DFT results

RuF4 adsorbed on RuAl(110) exposing both Al and Ru atoms; rev-vdW-DF2 (remark: this method missed its lab check; some starts fell apart, so it may be short-lived); binding energy to the surface (negative if bound): -5.24 eV; formation energy referenced to solid Ru and gas-phase HF and H2: -1.17 eV
CoCp2 adsorbed on bare Ir(111), molecular adsorption, coverage 0.98 nm⁻²; r²SCAN+rVV10 (remark: this method missed its lab check; partly dissociated, with a bond stretched by over 18%); ΔE_ads (negative means binding): -2.84 eV